First-principles data

| formula | space group | theory | result |
|---|---|---|---|
| PbLaAgTe3 | P21/m | r2SCAN+rVV10 | electrons per atom (filled shells, La 4f) 0.2; band centre from the valence band top (filled shells, La 4f) -1.26 eV; electrons per atom (filled shells, Te 5s) 1.7; band centre from the valence band top (filled shells, Te 5s) -10.68 eV; electrons per atom (filled shells, Te 5p) 4.5; band centre from the valence band top (filled shells, Te 5p) -2.03 eV |
| CaMg4S5 | C2/m | r²SCAN | mean Bader basin volume (Ca) 12.3 Å³; mean Bader basin volume (Mg) 5.8 Å³; mean Bader basin volume (S) 30.3 Å³ |
| BaSr5Au6 | Cmmm | r²SCAN | mean Bader charge (Ba) 1.19 e; mean Bader charge (Sr) 1.36 e; mean Bader charge (Au) -1.33 e |
| Ti4Mn3Ir | Pmmm | r²SCAN | log moment slope with log volume 6.97; hydrostatic bulk modulus 145 GPa |